Computed values

Formula & Case & Theory & Remark & Areal density of contacts from the film's O to the electrode's Mo [per nm²] & Shortest length of contacts from the film's O to the electrode's Mo [Å] & Mean length of contacts from the film's O to the electrode's Mo [Å] & Areal density of contacts from the film's Zr to the electrode's Mo [per nm²] & Shortest length of contacts from the film's Zr to the electrode's Mo [Å] & Mean length of contacts from the film's Zr to the electrode's Mo [Å] \\
\hline
zero-bias MIM junction of FE ZrO$_2$(001) (Pca2_1) with Mo(110) on both sides & 8 cation planes thick, bcc Mo strained to fit the film, abrupt single-domain model, polarization counted from cubic fluorite, with 1/2 N added for each outermost cation at its top interface, polarized away from the top interface, at the interface that the polarization points toward & r²SCAN+rVV10 & not checked against measurements; the film reconstructed here & 11.3 & 2.09 & 2.16 & 27.5 & 2.80 & 3.23 \\